Simulation summary

At the r²SCAN with half a core hole level, an O atom (neighbours Ga at 1.90 Å (which has 4 O), Ga at 1.96 Å (3 O), Ga at 1.99 Å (4 O); 2.03 Å from the defect) at an O vacancy (charge 0; the missing O was bonded to 2 Ga and 1 Zn; nearest metals Ga at 1.7 Å, Ga at 1.8 Å, Zn at 1.9 Å, Zn at 2.9 Å and Zn at 3.6 Å) in a-InGaZnO4 (low density, 5.24 g/cc) (smeared by 1 eV, energy axis anchored to the peak position measured for ZnO) (remark: such values missed their lab check; a learned potential made the glass) shows an onset of the O K-edge absorption (where the cross-section reaches 0.25 Mb) of 532.20 eV, a centroid of the O K-edge absorption (over 528 to 548 eV) of 538.73 eV, a peak energy of the O K-edge absorption (1st of 4 peaks) of 534.6 eV, a peak energy of the O K-edge absorption (2nd of 4 peaks) of 536.8 eV, a peak energy of the O K-edge absorption (3rd of 4 peaks) of 543.3 eV and a peak energy of the O K-edge absorption (4th of 4 peaks) of 547.0 eV.